[MACE-MPA-0 (machine-learned potential)] Cd3Hg2S3Se2 [R3m, No. 160], P atom occupying a S lattice site (P_S) (next to 4 Cd), 1 in 12: energy of substitution = 1.35 eV
[r²SCAN+rVV10] B1 lead(II) selenide, Ge atom occupying a Pb lattice site (Ge_Pb), 1 in 16 (remark: doubtful: it includes the strain energy of another functional's geometry): energy of substitution = 1.26 eV
[GGA-PBE] YPtBi [F-43m], Si substituting for Bi, 1 in 8: energy of substitution = 0.41 eV
[GGA-PBEsol] lithium magnesium silicide Li2MgSi [P-43m, No. 215], As atom occupying a Si lattice site (As_Si), 1 in 8: energy of substitution = -0.79 eV
[LAK] SiGe2N4 [I-42d, No. 122], Sb atom occupying a Ge lattice site (Sb_Ge), 1 in 8 (remark: doubtful: it includes the strain energy of another functional's geometry): energy of substitution = 3.59 eV
[GGA-PBE] Nb2WCN2 [P3m1], P substituting for C, 1 in 4: energy of substitution = 1.09 eV
[LDA] rutile chromium(IV) oxide [P42/mnm, No. 136], Ga atom occupying a Cr lattice site (Ga_Cr), 1 in 8 (remark: doubtful: it includes the strain energy of another functional's geometry): energy of substitution = 1.49 eV
[MACE-MPA-0 (machine-learned potential)] Ba2LaCu2TaO8 [P4/mmm, No. 123], Ag atom occupying a Cu lattice site (Ag_Cu), 1 in 4: energy of substitution = 1.09 eV
[vdW-DF2] Ru-Cu-Al compound Ru2Cu3Al5 [P4/mmm, No. 123], Zn atom occupying an Al lattice site (Zn_Al) (next to 6 Al and 8 Ru), 1 in 20 (remark: doubtful: it includes the strain energy of another functional's geometry): energy of substitution = 1.32 eV
[PET-OMat-S (machine-learned potential)] SnHgSeTe [Pm], In substituting for Hg (next to 1 Se and 5 Te), under -1.6% of biaxial strain in the (100) plane ({100} on the underlying tetragonal axes), 1 in 8 (remark: doubtful: it includes the strain energy of another functional's geometry): energy of substitution = -0.71 eV
[GGA-PBE] SnC7 [P-43m], Sb substituting for Sn, 1 in 4: energy of substitution = 1.18 eV
[LDA] Sc2TeSe [P3m1, No. 156], S atom occupying a Te lattice site (S_Te) (site 2 of 3), 1 in 9 (remark: doubtful: it includes the strain energy of another functional's geometry): energy of substitution = -1.84 eV
[LDA] niobium tungsten molybdenum sulfide NbWMo2S8 [Pmm2, No. 25], I atom occupying a S lattice site (I_S) (site 4 of 4), 1 in 16 (remark: doubtful: it includes the strain energy of another functional's geometry): energy of substitution = 0.63 eV
[LDA] Hg2STe [R3m], Au substituting for Hg (next to 3 S and 1 Te), 1 in 14: energy of substitution = 0.65 eV
[GGA-PBEsol] ZrHfS3Se [P3m1, No. 156], Cl atom occupying a Se lattice site (Cl_Se), 1 in 4 (remark: doubtful: it includes the strain energy of another functional's geometry): energy of substitution = -0.83 eV
[rev-vdW-DF2] SbBN2 [P-3m1, No. 164], O atom occupying a N lattice site (O_N) (next to 3 Sb), 1 in 16: energy of substitution = -3.00 eV
[LDA] Ge2CO2 [I-4m2, No. 119], Cl atom occupying an O lattice site (Cl_O), under -0.5% of biaxial strain in the (001) plane (on the ordered crystal's own axes), 1 in 10 (remark: doubtful: it includes the strain energy of another functional's geometry): energy of substitution = 2.84 eV
[vdW-DF-C09] YScInN3 [Imm2], Sn substituting for In, 1 in 9 (remark: doubtful: it includes the strain energy of another functional's geometry): energy of substitution = 0.86 eV
[SevenNet-l3i5 (machine-learned potential)] scandium indium nitride Sc3InN4 [Pmmm, No. 47], O atom occupying a N lattice site (O_N) (site 3 of 5), 1 in 16: energy of substitution = -2.83 eV
[rev-vdW-DF2] BeCl2 (beryllium dichloride) [C2/c, No. 15], O atom occupying a Cl lattice site (O_Cl), 1 in 20 (remark: doubtful: it relaxed to a cell whose proportions differ from the given one's by over 8%): energy of substitution = 1.10 eV
[SevenNet-l3i5+D3(BJ) (machine-learned potential)] Sn3SiO8 [Cmmm, No. 65], F atom occupying an O lattice site (F_O) (next to 1 Si and 2 Sn), 1 in 16: energy of substitution = 0.04 eV
[GGA-PBEsol] SrF2 (strontium difluoride) [I4/mmm, No. 139], Pb atom occupying a Sr lattice site (Pb_Sr), under -2.25% of biaxial strain in the (001) plane, 1 in 8: energy of substitution = 4.86 eV
[LDA] CSi3 [P3m1], As substituting for Si (next to 1 C), 1 in 27 (remark: doubtful: it includes the strain energy of another functional's geometry): energy of substitution = 0.94 eV
[r²SCAN] fluorite-type PtGa2 [Fm-3m, No. 225], Au atom occupying a Pt lattice site (Au_Pt), 1 in 8 (remark: doubtful): energy of substitution = 1.12 eV
[MACE-MPA-0+D3(BJ) (machine-learned potential)] Sb4S3Se3 [Pm, No. 6], Te atom occupying a Se lattice site (Te_Se) (site 5 of 6), 1 in 12: energy of substitution = 0.46 eV
[r²SCAN] Mg-W compound MgW [Cmmm, No. 65], Ag atom occupying a Mg lattice site (Ag_Mg), under -1% of biaxial strain in the (010) plane, 1 in 18 (remark: doubtful: it includes the strain energy of another functional's geometry): energy of substitution = 0.12 eV
[LDA] VTaNbC3 [P3m1], Ti substituting for Nb, 1 in 4 (remark: doubtful: it includes the strain energy of another functional's geometry): energy of substitution = -0.99 eV
[GGA-PBEsol] Ba2Bi2O2Se3 [C2/m], P substituting for Se (6-fold site), 1 in 9: energy of substitution = 2.31 eV
[GGA-PBE] GeSi2 [Cm, No. 8], As atom occupying a Si lattice site (As_Si) (site 8 of 8), 1 in 16 (remark: doubtful: it includes the strain energy of another functional's geometry): energy of substitution = 0.47 eV
[PET-OMat-S (machine-learned potential)] Ti2Ga [P63/mmc], Zn substituting for Ga, 1 in 12: energy of substitution = 0.85 eV
[GGA-PBE] HfPtS2Se2 [Imm2, No. 44], Ta atom occupying a Hf lattice site (Ta_Hf), 1 in 4: energy of substitution = 1.53 eV
[SevenNet-0+D3(BJ) (machine-learned potential)] tungsten molybdenum silicide WMoSi4 [P2, No. 3], Nb atom occupying a W lattice site (Nb_W) (site 2 of 3), 1 in 6: energy of substitution = -0.52 eV